With HSE06 on r2SCAN+rVV10 geometries, we obtain for 2H-WS$_{2}$:V (P63/mmc, [V] = 5.7×10²⁰ cm⁻³, 3.12% of W sites) (bulk layered material, ordered neutral dopants, lattice constants fixed at pristine r2SCAN+rVV10 values, SOC neglected) (remark: not checked against measurements) a height of the conduction valley at 0.25 of the K-to-H distance above the conduction band minimum in the pristine host of 0.119 eV and a Δ(E$_{valley}$ − E$_{CBM}$) on doping for the conduction valley at fraction 0.25 from K toward H of -0.031 eV.